DFT results

- KPN2 (space group Fd-3m): TASK (remark: doubtful) electron effective mass 0.47 m_e
- Rb2KAu3Bi2 (space group R-3m, No. 166): HSE12s electron effective mass 0.37 m_e
- ScInCaSe3 (space group Cmcm): r2SCAN electron effective mass 0.63 m_e
- Sc<sub>2</sub>Cu<sub>2</sub>S<sub>3</sub>Te (space group C2): vdW-DF3-opt2 electron effective mass 0.55 m_e
- InAgRb<sub>2</sub>Br<sub>4</sub> (space group P2/m): PBEsol (remark: doubtful) electron effective mass 0.67 m_e
- BiMg<sub>3</sub>I<sub>3</sub> (space group Pm): HSE12s electron effective mass 0.21 m_e
- Ga<sub>3</sub>In<sub>2</sub>Sb<sub>2</sub>As<sub>3</sub> (space group Imm2): HSEsol electron effective mass 0.03 m_e
- As2OSe2 (space group C2/m): HLE16 electron effective mass 0.52 m_e
- SiGeN2 (space group Pmn21): r2SCAN+D3(BJ) electron effective mass 0.43 m_e
- SrH<sub>2</sub>PbO<sub>2</sub>BrCl (space group Cm): PBEsol electron effective mass 0.68 m_e
- MgCuP (space group P63mc): r2SCAN electron effective mass 0.35 m_e
- NbCu<sub>3</sub>Se<sub>3</sub>Te (space group R3m): WC electron effective mass 1.01 m_e